First-principles data

Q: What does DFT (r2SCAN) give for Zr3N [R-3c]?
A: The reflectivity at 450 nm is 48 %, the reflectivity at 550 nm is 53 %, the reflectivity at 633 nm is 55 % and the reflectivity at 650 nm is 54 %.

Task: estimate the DFT (r2SCAN) result for Na4P3 [Cmcm].
Answer: reflectivity at 450 nm 24 %, reflectivity at 550 nm 17 %, reflectivity at 633 nm 17 % and reflectivity at 650 nm 18 %